hybrid DFT (HSE06) gives trigonal YbGd2In3 (P-3m1, trigonal) (remark: doubtful: it includes the strain energy of another functional's geometry) an energy relative to the composition-weighted average of YbIn and GdIn in their Pm-3m forms of 3.855 meV atom⁻¹.